solid Mo(C5Me5)(NtBu)Cl2, crystalline molecular solid of P212121 symmetry, 4 formula units per primitive unit cell / rev-vdW-DF2 / average length of the Mo–Cl bonds 2.371 Å / average length of the Mo–N bonds 1.730 Å / average length of the Mo–C bonds 2.392 Å / shortest intermolecular d(Cl···H) 2.78 Å / shortest intermolecular d(C···H) 2.76 Å / nearest H–H distance between neighbouring molecules 2.25 Å
solid Mo(C5H4tBu)2Cl2, molecular crystal, space group P21 / rev-vdW-DF2 / average length of the Mo–Cl bonds 2.504 Å / average length of the Mo–C bonds 2.329 Å / shortest intermolecular d(Cl···H) 2.45 Å / shortest intermolecular d(C···H) 2.66 Å / nearest H–H distance between neighbouring molecules 2.16 Å